DFT results

When monoclinic ordered CsK1.5Na0.5H2F in No. 5 ((001) in-plane biaxial strain of +1.5%) is calculated with HSE06, the theoretical direct gap E_g,dir is 4.294 eV. When rhombohedral Pb2CdSn2S5 in No. 166 is calculated with r2SCAN+rVV10, the electron effective mass m* is 0.29 m_e. We ran WC on SrMg2BiSb in Cmcm and found that its theoretical band gap is 0.2 eV. When orthorhombic CaInAuAl in No. 36 is calculated with PET-OMat-S (machine-learned potential), the V/N is 22 Å³/atom.